First-principles data

α-cristobalite SiO2(101) with 4.9 single silanols per nm², surface O atom (bonded to Si, and to Si of the adsorbate; level with the adsorbate-free surface's top heavy atom) beside the adsorbed product of the step O-SiH(NMe2)2* + H → O-SiH(NMe2)(NMeCH2)* + H2 (earlier: SiH(NMe2)3 binds at O-H and loses NMe2 as HNMe2), coverage 0.61 per nm² | r2SCAN+rVV10 (remark: the product may have lower forms) | interatomic distance between bonded O and Si atoms: 1.61 angstrom | interatomic distance of the O-Si bond (substrate to adsorbate): 1.64 angstrom